First-principles data

Compound, System, Functional, Remark, Result
α-cristobalite SiO2(101) with 4.9 single silanols per nm², "reaction O-H* + Ge(OEt)4 → O-Ge(OEt)3* + EtOH (first ligand exchange), 1.63 nm² cell", HSE06-D3(BJ)//r2SCAN+rVV10, -, "theoretical energy gap of the unreacted thin slab including surface states 7.75 eV; vacuum-aligned highest occupied eigenvalue of the initial slab -9.20 eV; lowest unoccupied eigenvalue of the slab prior to the step (E_vac = 0) -1.45 eV; theoretical band gap of the thin slab at the transition state (surface states included) 6.51 eV; theoretical band gap of the thin slab after the reaction step (surface states included, any gas-phase product removed) 6.96 eV; position of the slab's highest filled level on the vacuum scale following the reaction and release of any volatile product -7.93 eV"
gaseous Y(iPr)Cl2, name: dichloro(isopropyl)yttrium, binary-encounter-Bethe (BEB) theory on G0W0 levels//ωB97X-D3(BJ), not checked against measurements, Maxwellian-averaged ionization rate coefficient at an electron temperature of 2 eV 6.7e-16 m³/s; Maxwellian-averaged ionization rate coefficient at an electron temperature of 3 eV 5.1e-15 m³/s; Maxwellian-averaged ionization rate coefficient at an electron temperature of 5 eV 3.2e-14 m³/s; Maxwellian-averaged ionization rate coefficient at an electron temperature of 10 eV 1.6e-13 m³/s
a free-standing (101) film of 8 cation layers cut from non-polar orthorhombic (Pbcn) HfO2, "indexed on a 4.9 × 5.7 × 5.2 Å cell, with 2 H2O taken up on each face per 41 Å² cell", r2SCAN on r2SCAN+rVV10 geometries, the same calculation in r2SCAN+rVV10 missed its lab check; the bare film is only metastable, adsorption energy per H2O relative to the bare film (negative if favorable) -1.775 eV
1L CdCl2 on 1L GaSe with parallel alignment and AbbA-CaB stacking order, "site letters run upward, cations lowercase and anions uppercase, layers constrained to equal in-plane lattice constants", rev-vdW-DF2 with spin-orbit coupling, not checked against measurements, theoretical bandgap energy 1.5 eV
"initially bare GaN(10-10), after adsorbing 8.1 Cl per nm²", "reaction 1/2 Cl2(g) → Cl(surface), 0.99 nm² cell", (RPA+rSE)@PBEsol//r2SCAN+rVV10, "not checked against measurements; a rebuilt layer, which a real surface needn't reach", mean energy of reaction for building up this coverage from zero -1.51 eV
β-silicon carbide, "cobalt interstitial defect (Co(i)), in the lowest-lying minimum on its diffusion path", DFT (r2SCAN), not checked against measurements, "relaxation volume (charge state +1, electron reservoir at the VBM) 9.7 Å^3; relaxation volume (charge state +1, electron reservoir at the CBM) 9.3 Å^3"
hydroxylated MgO(111) with 13.1 bridging OH groups per nm², "band of the symmetric C-H stretch of CH3 bonded to N (one mode per cell) at the reacting site after the step O-H* + Hf(NMe2)4 → O-Hf(NMe2)3* + HNMe2, 0.9 nm² per periodic cell", r2SCAN+rVV10, not checked against measurements; the product may have lower forms, infrared intensity per cell for polarization perpendicular to the surface 41 km/mol
"Ir interstitial defect in hydrogenated amorphous silicon nitride with excess Si (SiN:H, 13 at.% H)", "lowest-energy site per supercell, averaged over supercells", DD-PBE0 on r2SCAN geometries, "not checked against measurements; the glass is a bond-switching model; a charge between them is left out, as it didn't stay on the guest", transition level (+1/+3) above E_v 0.61 eV